Computed values

[r²SCAN] Ca2TeF2 (P-3m1), ε_biax = -1.5% in the (11-20) plane: volume = 20.5 Å³ per atom
[r²SCAN] Cs2H4AsPO8 (C2): mean electron effective mass = 0.56 electron masses
[HSE] Au2ZnSiSe4 (Pmn2_1): calculated band gap = 1.81 eV
[r2SCAN+rVV10] SnReS4 (P2/m): volume = 20.3 Å³ per atom
[rev-vdW-DF2] NbOBrI2 (C2/m), +1% biaxial strain in the (010) plane: hole mass (harmonic mean over directions) = 1.175 m_e, energy relative to the unstrained cell = 0.453 meV/atom, mean in-plane stress, positive in tension = 0.321 GPa
[AK13] Zn2SeTe (R3m), R3m site ordering, fraction of unlike pairs = 12%: calculated band gap = 1.57 eV [lab value: ZnSe0.5Te0.5 (alloy, F-43m): band gap 2.3 eV]
[BEEF-vdW] Mo4Au3O12 (Im-3), fixed Mo4Cu3O12 cell: density of states within about 0.4 eV of the Fermi level = 0.297 states/eV per atom
[HSE] keatite (SiO2): calculated band gap = 7.50 eV [lab value: SiO2 (amorphous): band gap 9.1 eV]
[GGA-PBEsol] CrCo2PdN (P4/mmm), +0.8% uniaxial strain along [001]: density of states within about 0.2 eV of the Fermi level = 1.148 states/eV per atom, spin polarisation near the Fermi level = 5.56 %, largest spin moment on one atom = 1.740 μB
[TM] Mg3Pb3Se5Te (P3m1): volume = 32.1 Å³ per atom
[r2SCAN+D3(BJ)-ATM+SOC] CH4N2S (Pmc21): mean electron effective mass = 2.14 electron masses
[TASK] CdGeP2 chalcopyrite, ε_biax = +1.5% in the (001) plane: calculated smallest direct gap = 1.724 eV [lab value: unstrained CdGeP2 (chalcopyrite, I-42d): band gap 1.72 eV (298 K, direct)]
[HSE] VPtGe (P2_1/m): lowest optical phonon at the zone centre (negative if imaginary) = 104.3 cm⁻¹
[SG4] Sb3S3O (P6_3/m): calculated band gap = 0.00 eV
[r2SCAN+rVV10] CaSnTi2O6 (P4mm): calculated smallest direct gap = 2.673 eV
[SCAN+rVV10] Ta5Mn (Cmmm), ε_biax = -4.5% in the (001) plane: density of states within about 0.2 eV of the Fermi level = 0.931 states/eV per atom